| compound | space group | functional | remark | formation energy per atom [eV/atom] |
|---|---|---|---|---|
| Pt2CuAl | P4/mmm | mBEEF | - | -0.84 |
| Al4As3Bi | P-43m | HSE06 hybrid DFT | - | -0.43 |
| Ce2O2Se | P-3m1 | MACE-MPA-0 (machine-learned potential) | - | -3.09 |
| InGa2AlN2P2 | Pm | PBEsol+D3 | - | -0.40 |
| TiVZn4 | F-43m | HSE06 hybrid DFT | not the ground state | -0.19 |
| Ag4Sn | I4/m | r2SCAN meta-GGA | - | 0.03 |
| Ca3At4I2 | P-1 | rVV10 | - | -1.72 |
| Si5Ge3 | P-43m | PET-OMat-S (machine-learned potential) | - | 0.02 |
| As2Sb2S3Se3 | R3m | TM | doubtful: it includes the strain energy of another functional's geometry | -0.17 |
| ScAsSe3 | P21/m | DFT (PBEsol) | - | -0.89 |
| Ag2CaSnS4 | I-42m | MS0 | - | -0.72 |
| KSr2NSe | P4/mmm | MS2 | - | -0.83 |
| ZnCd2HgS4 | P-42m | PET-OMat-S (machine-learned potential) | - | -0.55 |
| TaNi6Zn | P-6m2 | r2SCAN meta-GGA | - | -0.19 |
| NbCo5 | Cmmm | DFT (PBEsol) | - | -0.07 |
| ScZrSi2Sb2 | P4mm | HSE06 hybrid DFT | - | -0.59 |